Simulation summary

optB88-vdW gives Zr₄Rh₄Bi₃Sb in P4̄3m, no. 215 a m_h* (harmonic average over directions) of 0.375 m0 and an enthalpy of mixing ΔH_mix from the F4̄3m end members ZrRhSb and ZrRhBi of 1.628 meV per atom.
r²SCAN gives K₂HfCl₂Br₄ in C2/m, no. 12 (remark: doubtful) a m_h* (harmonic average over directions) of 1.517 m0.
r²SCAN predicts that Ca₃SbBr₂Cl in P4/mmm, no. 123 has a m_h* (harmonic average over directions) of 0.382 m0, a max. Γ phonon freq. (computed cell) of 242.7 cm^-1 and an enthalpy of mixing ΔH_mix from the Pm3̄m end members Ca₃SbBr₃ and Ca₃SbCl₃ of 2.630 meV per atom.
LDA gives BaCdSe2 in P63/mmc a m_h* (harmonic average over directions) of 0.239 m0.
r²SCAN predicts that TeSe₃O₁₂ in P2, no. 3 has a m_h* (harmonic average over directions) of 2.185 m0, a max. Γ phonon freq. (computed cell) of 780.3 cm^-1 and an enthalpy of mixing ΔH_mix from the Pnna end members TeO₃ and SeO₃ of 9.475 meV per atom.
PBEsol gives ZnSbO2I in P21/m (remark: doubtful) a m_h* (harmonic average over directions) of 0.891 m0.
r²SCAN predicts that PdHgF₆ in R3̄, no. 148 (remark: doubtful) has a m_h* (harmonic average over directions) of 3.075 m0.
PBEsol predicts that HfGeO4 in I41/amd has a m_h* (harmonic average over directions) of 2.378 m0, a G_H of 89.65 GPa, a Young's modulus E in the Hill approximation of 235.8 GPa, a c11 of 374.6 GPa, a c12 of 80.57 GPa and a c13 of 143.2 GPa.
N12 gives CsZnAgSe₂ in Cmme, no. 67 a m_h* (harmonic average over directions) of 0.884 m0, a G_H of 7.62 GPa, a Young's modulus E in the Hill approximation of 19.93 GPa, a max. Γ phonon freq. (computed cell) of 237.3 cm^-1, a Poisson's ratio (Voigt–Reuss–Hill average) of 0.307 and a longitudinal sound speed in the polycrystalline material of 2.283 km/s.
r²SCAN gives LaYTl₂Te₄ in P2/m, no. 10 a m_h* (harmonic average over directions) of 0.258 m0 and a max. Γ phonon freq. (computed cell) of 156.6 cm^-1.
HSE06 gives Li₄Ge₄AsP₃ in R3m, no. 160 a m_h* (harmonic average over directions) of 0.420 m0, a G_H of 25.63 GPa, a Young's modulus E in the Hill approximation of 63.45 GPa, a c11 of 126.6 GPa, a c12 of 23.29 GPa and a c13 of 17.92 GPa.
MS1 predicts that Sr₂ZnO₂ClBr in I4mm, no. 107 has a m_h* (harmonic average over directions) of 0.718 m0.
r²SCAN gives MgHg2Zn2Te5 in Imm2 a m_h* (harmonic average over directions) of 0.200 m0.
r²SCAN predicts that BaMgTe₂ in Cmcm, no. 63 has a m_h* (harmonic average over directions) of 0.524 m0.
LDA predicts that NaBrF₂ in P6₃/mmc, no. 194 has a m_h* (harmonic average over directions) of 1.087 m0.
PBEsol+D3(BJ) predicts that Au₂SbAsS₄ in P1, no. 1 has a m_h* (harmonic average over directions) of 0.557 m0.
WC gives Mg₄HgSeTe₄ in I4̄, no. 82 a m_h* (harmonic average over directions) of 0.409 m0.
r²SCAN predicts that CuAgCdGeS₂Te₂ in P1, no. 1 has a m_h* (harmonic average over directions) of 0.221 m0, a max. Γ phonon freq. (computed cell) of 339.5 cm^-1 and an enthalpy of mixing ΔH_mix from the C2 end members Cu₂CdGeS₂Te₂ and Ag₂CdGeS₂Te₂ of 0.404 meV per atom.
rMS-RPBEl predicts that Be₅CdTe₆ in P31m, no. 157 has a m_h* (harmonic average over directions) of 0.347 m0.
PBEsol predicts that NaRb₂TlCl₆ in R3̄, no. 148 (remark: doubtful) has a m_h* (harmonic average over directions) of 1.859 m0.
HSE06 predicts that CdPbSnS3 in Pmn21 has a m_h* (harmonic average over directions) of 0.444 m0 and an enthalpy of mixing ΔH_mix from the Pmmn end members Pb₂SnS₃ and Cd₂SnS₃ of -8.640 meV per atom.
LDA predicts that Cs2HgSnTe4 in I-42m has a m_h* (harmonic average over directions) of 0.433 m0, a G_H of 9.50 GPa, a Young's modulus E in the Hill approximation of 24.76 GPa, a c11 of 33.89 GPa and a c12 of 14.26 GPa.
GLLB-SC predicts that Ba₃S₂Se in P3̄m1, no. 164 has a m_h* (harmonic average over directions) of 0.683 m0.
PBEsol predicts that BaMgZnSe₃ in Cmcm, no. 63 has a m_h* (harmonic average over directions) of 0.428 m0, a G_H of 21.64 GPa, a Young's modulus E in the Hill approximation of 55.64 GPa, a max. Γ phonon freq. (computed cell) of 263.6 cm^-1, a Poisson's ratio (Voigt–Reuss–Hill average) of 0.285 and a longitudinal sound speed in the polycrystalline material of 3.696 km/s.
PBEsol predicts that MgCdZn2O4 in P-42m has a m_h* (harmonic average over directions) of 0.481 m0, a G_H of 32.52 GPa, a Young's modulus E in the Hill approximation of 89.87 GPa, a c11 of 149.5 GPa and a c12 of 117.1 GPa.
PBEsol predicts that CaHe₂TiF₆ in Fm3̄m, no. 225 (remark: doubtful) has a m_h* (harmonic average over directions) of 4.551 m0.
vdW-DF3-opt1 gives RbAlCl₆ in P1, no. 1 (remark: doubtful) a m_h* (harmonic average over directions) of 3.685 m0.
r2SCAN+SOC gives Rb₂SnZn₂Te₄ in C2/m, no. 12 (remark: doubtful) a m_h* (harmonic average over directions) of 0.760 m0.
mBEEF predicts that AcZn₂VN₄ in I4̄2m, no. 121 has a m_h* (harmonic average over directions) of 0.708 m0.
BEEF-vdW gives NaAlTe₂ in P3̄m1, no. 164 a m_h* (harmonic average over directions) of 0.394 m0, a G_H of 19.99 GPa, a Young's modulus E in the Hill approximation of 50.61 GPa, a c11 of 74.11 GPa and a c12 of 27.14 GPa.
r²SCAN predicts that Cs₂SCl₆ in Fm3̄m, no. 225 has a m_h* (harmonic average over directions) of 2.652 m0.
OFR2 predicts that Zn₂SnSe₄ in P4̄2m, no. 111 has a m_h* (harmonic average over directions) of 0.288 m0.